Simulation summary

bare Al(111), surface Al atom (bonded to 7 Al, and to F of the adsorbate; 0.3 Å above the adsorbate-free surface's top heavy atom) beside intact adsorbed WF6, coverage 0.91 per nm² by r²SCAN+rVV10 (remark: partly dissociated, with a bond stretched by over 18%; at best metastable, as a reacted form is lower) -> smallest bond length d(Al–Al) 2.79 Å, d_max(Al–Al) 2.98 Å, substrate–adsorbate bond distance d(Al–F) 1.81 Å